First-principles data

optB88-vdW//rev-vdW-DF2 gives the step in which adsorbed Al(CH3)3 and adsorbed TiBr4 react to give adsorbed Al(CH3)3Br and adsorbed TiBr3 on Al-terminated Al3Ti(110) (remark: this method puts whole depositions too far uphill; the program warned about an electronic state) a ΔrE for separately adsorbed species of 0.34 eV.
rev-vdW-DF2 on r2SCAN+rVV10 geometries predicts that the reaction Si-O + H2O → Si-OH + H-O of one molecule with one Si-O bond in OH-containing amorphous SiO2 (OH/Si molar ratio 1/6, cell composition Si36O75H6) (at one 1.62 Å bond picked as typical, with the attacked Si bonded to 4 O, and the leaving O to 2 Si at an angle of 142° to the bond) (remark: the same calculation in r2SCAN+rVV10 missed its lab check on reaction energies; the glass is a bond-switching model) has an energy of reaction from the separated gas molecule and glass, negative when energetically favored of 0.17 eV.
HSE06-D3(BJ)//r2SCAN+rVV10 gives the reaction [C2H2N3]* + MoO2Cl2 → Cl* + [C2H2N3]MoO2Cl at a full inhibitor layer of 1,2,4-triazole (bound by triazole + OH* → C2H2N3* + H2O; 3.4 per nm²) on amorphous SiO2 surface with an OH density of 4.1 nm⁻² (1.45 nm² cell) (remark: not checked against measurements; one patch of a glass that a learned potential made; the slab has a lower form) an E(adsorbed products) − E(separated reactants) of -0.38 eV and an overall reaction energy, separated reactants to separated products of 0.39 eV.
r2SCAN+rVV10 predicts that the etch step *ReO3 + *Cl → ReO3Cl(g) (the Re is an adatom, and takes Cl from the terrace) on Re(0001) with 3.8 Cl/nm² on the terrace (1.05 nm² cell) (remark: not checked against measurements; other bonds change too) has an overall reaction energy to the desorbed products of 4.33 eV, an energy change of the surface reaction up to the adsorbed products, without desorption of 0.20 eV, a product desorption energy of 4.14 eV and a ΔE_des of the volatile product from its most stable adsorbed configuration located of 3.44 eV.
ωB97M-V//r2SCAN+rVV10 predicts that the reaction Ru(tmm)(CO)3 → Ru(tmm)(CO)2* + CO (Ru(tmm)(CO)3 = tricarbonyl(trimethylenemethane)ruthenium) at a full inhibitor layer of 3-hexyne (bound by hexyne + H* → C6H11*; 2.7 per nm²), less one molecule per cell, on amorphous TiO2 surface with an OH density of 4.1 nm⁻² (1.46 nm² cell) (remark: not checked against measurements; one patch of a glass that a learned potential made; the separated products may be too high) has an overall reaction energy, separated reactants to separated products of 0.45 eV.
RPBE//rev-vdW-DF2 gives the formation of SiH3SiH2SiH2* and HCl* from Si3H8* and Cl* on the Si-terminated (011) facet of MnP-type RhSi (b < a < c setting) (remark: not checked against measurements) a ΔrE for separately adsorbed species of 0.26 eV.
r2SCAN+rVV10//rev-vdW-DF2 gives the loss of one H atom from adsorbed NH2NH to the Hf/N-terminated HfN(100) surface, leaving NHNH* and H* (remark: not checked against measurements; the program warned about an electronic state) a ΔrE for separately adsorbed species of -0.49 eV.
rev-vdW-DF2 predicts that hydrogen loss from adsorbed HCN (HCN* → CN* + H*) on the Mo/Si-terminated (110) slab of tetragonal MoSi2 (remark: not checked against measurements) has a ΔrE for separately adsorbed species of 0.94 eV.
HSE06-D3(BJ)//r2SCAN+rVV10 predicts that the reaction H* + H* → H2(g) (recombinative desorption) at two neighbouring top atoms (Ga-H and Ga-H) on H-covered GaN(0001), strained by −1.5% in its plane (H on three top atoms in four, 1.02 nm² cell) (remark: not checked against measurements) has a reaction energy with products at infinite separation of 2.58 eV, a pre-desorption reaction energy (to adsorbed products) of 2.31 eV and a desorption energy of the gaseous product of 0.27 eV.
rev-vdW-DF2//r2SCAN+rVV10 gives the reaction [C4H10O3Si]H* + Hf(NMe2)4 → [C4H10O3Si]Hf(NMe2)3* + HNMe2 (Hf(NMe2)4 = tetrakis(dimethylamido)hafnium) at a full inhibitor layer of butyltrihydroxysilane (bound by Si(nBu)(OH)3 + NH2* → SiC4H11O3* + NH3; 3.4 per nm²), less one molecule per cell, on amorphous Si3N4 with 4.3 NH2 and 4.3 NH per nm² (1.16 nm² cell) (remark: not checked against measurements; its edge-sharing tetrahedra may be unusually reactive; one patch of a glass that a learned potential made; the reference layer relaxed to a lower form; the slab has a lower form) an E(adsorbed products) − E(separated reactants) of -1.66 eV.
optB88-vdW//rev-vdW-DF2 predicts that the surface reaction Ta(NH2)I(ads) → Ta(HI)(NH)(ads) on N-terminated ε-TaN(10-11) (remark: this method puts whole depositions too far uphill) has a ΔrE for separately adsorbed species of 1.75 eV.
r2SCAN+rVV10//rev-vdW-DF2 predicts that the reaction CHF2* → CF2* + H* on Ir(211) (remark: not checked against measurements) has a ΔrE for separately adsorbed species of -0.86 eV.
ωB97M-V//r2SCAN+rVV10 with a CCSD(T) cluster correction predicts that the reaction Si-H* + BuSH → Si-SBu* + H2 (BuSH = butanethiol) on H-terminated 4H-SiC(0001) (one H per surface Si atom) (0.98 nm² cell) (remark: not checked against measurements; on the hexagonally stacked one of this polytype's two terraces) has an E(adsorbed products) − E(separated reactants) of -0.60 eV, an overall reaction energy, separated reactants to separated products of -0.55 eV and a desorption energy of the gaseous by-product of 0.06 eV.
r2SCAN+rVV10 gives the reaction La-O + H2O → La-OH + H-O of one molecule with one La-O bond in a-La2Si2O7 (at one 2.75 Å bond picked for a low transition state, with the attacked La bonded to 8 O, and the leaving O to 1 Si and 2 La at angles of 92° and 98° to the bond) (remark: this method missed its lab check on reaction energies; a learned potential made the glass; other bonds change too; the search is unsure in glasses with a metal; the attacked bond doesn't fully break; the product is barely a minimum) an energy of reaction from the separated gas molecule and glass, negative when energetically favored of -0.82 eV.
r2SCAN+rVV10 predicts that the reaction benzotriazole → C6H4N3* + H* (by C-H scission) on clean Mo(110) (1.12 nm² cell) (remark: not checked against measurements) has an E(adsorbed products) − E(separated reactants) of -4.27 eV.
RPBE//rev-vdW-DF2 gives the reaction cyclo[CH2CH2CH2CH2CH2CH]* → cyclo[CH2CH2CH2CH2CHCH]* + H* on Ni(111) (remark: not checked against measurements) a ΔrE for separately adsorbed species of -0.11 eV.
optB88-vdW//rev-vdW-DF2 predicts that the reaction Al(hfac)(CH3)2* → Al(CH3)2* + hfac* on Ru(0001) (hfac: hexafluoroacetylacetonate) (remark: this method puts whole depositions too far uphill) has a ΔrE for separately adsorbed species of 0.90 eV.
optB88-vdW//rev-vdW-DF2 predicts that SiBr2Cl_ads → SiBrCl_ads + Br_ads on silicon-terminated TaSi2(10-12) (remark: not checked against measurements) has a ΔrE for separately adsorbed species of -0.27 eV.
rev-vdW-DF2//r2SCAN+rVV10 predicts that the reaction MeSH → SMe* + H* (by S-H scission; MeSH = methanethiol) on clean W(110) (1.13 nm² cell) (remark: not checked against measurements) has an E(adsorbed products) − E(separated reactants) of -3.17 eV.
PBE0-D3(BJ) on r2SCAN+rVV10 geometries gives the reaction Al-O + H2S → Al-SH + H-O of one molecule with one Al-O bond in amorphous Al2O3 (at one 1.75 Å bond picked as typical, with the attacked Al bonded to 4 O, and the leaving O to 3 Al at angles of 123° and 132° to the bond) (remark: the same calculation in r2SCAN+rVV10 missed its lab check on reaction energies; a learned potential made the glass; other bonds change too; the search is unsure in glasses with a metal; the attacked bond doesn't fully break) an energy of reaction from the separated gas molecule and glass, negative when energetically favored of 2.76 eV.
r2SCAN+rVV10//rev-vdW-DF2 predicts that BH2OC(CF3)(CHC(CF3)(O))* → BHOC(CF3)(CHC(CF3)(O))* + H* on Cu(111) (remark: not checked against measurements) has a ΔrE for separately adsorbed species of -0.01 eV.
rev-vdW-DF2 gives the surface reaction COOH_ads → CO2_ads + H_ads on single-crystal Rh(211) (remark: not checked against measurements) a ΔrE for separately adsorbed species of -0.23 eV.
r2SCAN+rVV10//rev-vdW-DF2 predicts that scission of SiH2Cl2* into SiHCl2* and H* on the (100) face of the δ phase of Ni2Si terminated by Ni (axes b < a < c) (remark: not checked against measurements) has a ΔrE for separately adsorbed species of -0.29 eV.
optB88-vdW//rev-vdW-DF2 predicts that the ring → chain transition of a C6 cluster adsorbed on the aluminum-terminated (110) face of Al3Ta (chain-C6: a chain of bare carbon atoms, ring-C6: a ring of bare carbon atoms) (remark: not checked against measurements) has a ΔrE for separately adsorbed species of -0.63 eV.